DFT results

| crystal | symmetry | case | theory | exfoliation energy (HSE06, no vdW correction) [meV/Å^2] |
|---|---|---|---|---|
| orthorhombic GaTeCl | No. 58 | scheme: MBD-FI, parts: layers | HSE06 without dispersion (on r2SCAN+rVV10's structures) | -0.9 |
| orthorhombic AsPO₄ | No. 62 | scheme: MBD-FI, parts: layers | HSE06 without dispersion (on r2SCAN+rVV10's structures) | 27.8 |
| Nb3Se2 | I4/mmm | scheme: MBD-FI, parts: layers | the tool for HSE06 with many-body dispersion | -0.9 |
| Au3F8 | P21/c | scheme: MBD-FI, parts: layers | HSE06 without dispersion (on r2SCAN+rVV10's structures) | 0.0 |
| orthorhombic GeS | Pnma | scheme: MBD-FI, parts: layers | the tool for HSE06 with many-body dispersion | 8.1 |
| monoclinic GeAs | - | scheme: MBD-FI, parts: layers | HSE06 without dispersion (on r2SCAN+D4's structures) | 0.5 |
| tetragonal ZrOTe | No. 129 | scheme: MBD-FI, parts: layers | HSE06 without dispersion (on r2SCAN+D4's structures) | 0.7 |
| Co(C5H3ON4)(N3)·H2O | P21/c | scheme: MBD-FI, parts: layers | HSE06 without dispersion (on r2SCAN+rVV10's structures) | 14.3 |
| Na2Mg(SO3)2·2H2O | P-1 | scheme: MBD-FI, parts: layers | HSE06 without dispersion (on r2SCAN+rVV10's structures) | 18.8 |
| 1T-TaSe2 | P-3m1 | scheme: MBD-FI, parts: layers | HSE06 without dispersion (on r2SCAN+rVV10's structures) | 2.5 |
| monoclinic strontium bismuth oxide SrBi₂O₄ | No. 12 | scheme: MBD-FI, parts: layers | HSE06 without dispersion (on r2SCAN+rVV10's structures) | 0.9 |
| 1T-TiSe₂ | - | scheme: MBD-FI, parts: layers | HSE06 without dispersion (on r2SCAN+rVV10's structures) | -1.2 |
| tetragonal BiSnO₂Br | No. 107 | scheme: MBD-FI, parts: layers | HSE06 without dispersion (on r2SCAN+rVV10's structures) | 4.8 |
| 1T-PtS₂ | No. 164 | scheme: MBD-FI, parts: layers | HSE06 without dispersion (on r2SCAN+rVV10's structures) | -6.1 |
| 2H-MoTe₂ | No. 194 | scheme: MBD-FI, parts: layers | the tool for HSE06 with many-body dispersion | -1.0 |
| PdTeSe | P3m1 | scheme: MBD-FI, parts: layers | HSE06 without dispersion (on r2SCAN+rVV10's structures) | 15.9 |